Simulation summary

At the r2SCAN+rVV10 level, a (1 1 0) slab of PtSiS (P2$_1$3, cubic) shows a surface energy of 1.79 J/m2. According to DFT (r2SCAN), a (30-31) slab of RhSn (P6/mmm, hexagonal) has a surface energy of 1.37 J/m2. At the DFT (r2SCAN) level, a (1 1 1) slab of Cu$_5$HgSn$_2$Te$_4$Se$_4$ (P-42m, tetragonal) shows a surface energy of 0.38 J/m2. At the DFT (r2SCAN) level, a (2 1 3) slab of Mn$_5$SiB$_2$ (I4/mcm, tetragonal) shows a surface energy of 2.32 J/m2. According to DFT (r2SCAN), a (0 0 1) slab of LiBaGaP$_2$ (I-4m2, tetragonal) has a surface energy of 0.65 J/m2. At the r2SCAN+rVV10 level, a (1 0 3) slab of chalcopyrite CdSiAs$_2$ shows a surface energy of 0.89 J/m2. According to DFT (PBEsol), a (1 0 2) slab of ScTiRu$_2$ (P4/mmm, tetragonal) has a surface energy of 2.47 J/m2. According to DFT (r2SCAN), a (2 1 0) slab of rutile MgF$_2$ (P4$_2$/mnm, tetragonal) has a surface energy of 0.93 J/m2. At the DFT (r2SCAN) level, a (13-41) slab of ordered PbZr$_{0.75}$Ti$_{0.25}$O$_3$ (R3m, rhombohedral) shows a surface energy of 1.02 J/m2. According to DFT (r2SCAN), a (0001) slab of Ca$_3$MgZn$_6$N$_6$F$_2$ (R3m, rhombohedral) has a surface energy of 0.16 J/m2. According to DFT (r2SCAN), a (11-21) slab of MnFeS$_2$ (P-3m1, trigonal) has a surface energy of 0.54 J/m2. According to r2SCAN+U, a (1 1 2) slab of LuCu$_6$Ta$_7$O$_{22}$ (C2, monoclinic) has a surface energy of 1.31 J/m2. At the DFT (r2SCAN) level, a (0001) slab of Hg$_3$SnO$_2$F$_6$ (R-3m, rhombohedral) shows a surface energy of 0.12 J/m2. At the r2SCAN+rVV10 level, a (1 1 0) slab of CdInGaSnP$_4$ (P222, orthorhombic) shows a surface energy of 0.85 J/m2. At the r2SCAN+rVV10 level, a (1 0 3) slab of ZnSb$_2$ (I-42d, tetragonal) shows a surface energy of 0.46 J/m2. According to DFT (r2SCAN), a (1 0 2) slab of HgAl$_2$SiP$_4$ (I-42m, tetragonal) has a surface energy of 0.90 J/m2. According to DFT (PBEsol), a (1 1 2) slab of CaIn$_5$Pb$_2$ (P4/mmm, tetragonal) has a surface energy of 0.47 J/m2. At the DFT (r2SCAN) level, a (0 1 0) slab of Sc$_6$O$_5$N (Pmmm, orthorhombic) shows a surface energy of 1.23 J/m2. According to DFT (r2SCAN), a (1 1 2) slab of Fe$_5$AlB$_2$ (I4/mcm, tetragonal) has a surface energy of 2.28 J/m2. According to DFT (r2SCAN), a (1 1 0) slab of AgGaSi$_2$P$_4$ (I-4, tetragonal) (remark: may be polar) has a surface energy of 0.88 J/m2. At the DFT (r2SCAN) level, a (10-12) slab of BaNi$_9$P$_5$ (P6$_3$/mmc, hexagonal) (NM calculation) shows a surface energy of 1.40 J/m2. At the DFT (r2SCAN) level, a (1 1 0) slab of Al$_2$Si$_2$O$_7$ (C2/m, monoclinic) shows a surface energy of 0.76 J/m2. At the DFT (r2SCAN) level, a (0 9 1) slab of Cr$_9$C$_7$N$_2$ (Amm2, orthorhombic) (NM calculation) shows a surface energy of 3.65 J/m2. According to r2SCAN+U, the (011) surface of NiNb2O6 (Pbcn) (remark: perhaps lowered by a distortion) has a surface energy of 1.09 J/m2. At the DFT (r2SCAN) level, a (1 1 1) slab of Ag$_3$Ge$_5$P$_6$ (I-43m, cubic) (remark: may be polar) shows a surface energy of 0.91 J/m2. At the r2SCAN+rVV10 level, a (10-17) slab of PtSnS$_3$ (R-3, rhombohedral) shows a surface energy of 0.25 J/m2. According to DFT (r2SCAN), a (1 1 0) slab of Pt$_2$Sn$_3$Sb (Pn-3m, cubic) has a surface energy of 0.51 J/m2. At the DFT (r2SCAN) level, a (1 0 3) slab of KInSb$_4$ (Pnma, orthorhombic) shows a surface energy of 0.44 J/m2. At the r2SCAN+rVV10 level, a (10-17) slab of TlHoTe$_2$ (R-3m, rhombohedral) shows a surface energy of 0.44 J/m2. At the DFT (r2SCAN) level, a (1 1 0) slab of HfNb$_2$C$_3$ (P4/nmm, tetragonal) shows a surface energy of 1.60 J/m2. According to r2SCAN+rVV10, a (3 1 -2) slab of NOF$_3$ (Cc, monoclinic) has a surface energy of 0.11 J/m2. At the DFT (PBEsol) level, a (0 1 0) slab of BaAg$_8$ (Cmcm, orthorhombic) shows a surface energy of 0.81 J/m2.